DFT results

AgRhO3 (Pmma) by r2SCAN meta-GGA → largest spin moment within a sphere 0.29 μB
FeCl2 (C2/m, no. 12) by r²SCAN+U+rVV10 → largest spin moment within a sphere 3.62 μB [experiment: FeCl2 (hexagonal, R-3m): ordered moment = 4.4 μB (for Fe, neutron diffraction)]
K2AcIrO6 (C2/m, no. 12) by r2SCAN meta-GGA → largest spin moment within a sphere 0.71 μB
Na2TcBr6 (P21/c) by r²SCAN+rVV10 → largest spin moment within a sphere 2.20 μB, mean spin splitting in the top 1 eV of filled states 0.021 eV, mean spin splitting in the bottom 1 eV of empty states 0.006 eV, best other order less best altermagnet 0.0 meV per magnetic atom
ScCrRh6 (P4/mmm) by r2SCAN meta-GGA → largest spin moment within a sphere 2.64 μB
AgTi(SO4)2 (C2/m) by r²SCAN+U → largest spin moment within a sphere 0.73 μB
IrH2Cl6 (C2/c, no. 15) by r²SCAN+rVV10 → largest spin moment within a sphere 0.45 μB
V2O3F (Cmcm, no. 63) by r²SCAN+U → largest spin moment within a sphere 1.45 μB, best other order less best altermagnet -25 meV per magnetic atom
Cr3BO6 (Pnma, no. 62) by r²SCAN+U → largest spin moment within a sphere 2.34 μB, best other order less best altermagnet -0.2 meV per magnetic atom
VSe2 (Fmm2) by r²SCAN+rVV10 → largest spin moment within a sphere 1.05 μB
BaV3O8 (P2_1/m, no. 11) by r²SCAN+U → largest spin moment within a sphere 0.68 μB
RbURuO6 (Imma, no. 74) by r2SCAN meta-GGA → largest spin moment within a sphere 1.29 μB, mean spin splitting in the top 1 eV of filled states 0.029 eV, mean spin splitting in the bottom 1 eV of empty states 0.035 eV, best other order less best altermagnet -0.1 meV per magnetic atom
V4O7F5 (P1, no. 1) by r²SCAN+U → largest spin moment within a sphere 0.69 μB
Ti2VGe (P4/mmm) by r2SCAN meta-GGA → largest spin moment within a sphere 1.48 μB
Ca2CoSbO6 (P21/c) by r²SCAN+U → largest spin moment within a sphere 3.03 μB, best other order less best altermagnet -6.9 meV per magnetic atom
ZrCo6As4 (P-6m2, no. 187) by r2SCAN meta-GGA → largest spin moment within a sphere 1.01 μB
Rb2VSe5 (C2, no. 5) by r²SCAN+rVV10 → largest spin moment within a sphere 0.92 μB
YFeSi2 (P2_1/m, no. 11) by r2SCAN meta-GGA → largest spin moment within a sphere 0.53 μB
CoFeF4 (Pnc2) by r²SCAN+U → largest spin moment within a sphere 3.47 μB, mean spin splitting in the top 1 eV of filled states 0.014 eV, mean spin splitting in the bottom 1 eV of empty states 0.010 eV, best other order less best altermagnet 4.2 meV per magnetic atom
UHBr6 (P-1) by r²SCAN+rVV10 → largest spin moment within a sphere 1.19 μB
CoPt14Zn (Amm2, no. 38) by r2SCAN meta-GGA → largest spin moment within a sphere 2.32 μB
BiFeTaO6 (P4_2nm, no. 102) by r²SCAN+U → largest spin moment within a sphere 4.02 μB, best other order less best altermagnet -8.1 meV per magnetic atom
GdCo2Si2 (I4/mmm, no. 139) by r2SCAN meta-GGA → largest spin moment within a sphere 7.11 μB
CrMn2Ru5 (Cm, no. 8) by r2SCAN meta-GGA → largest spin moment within a sphere 3.36 μB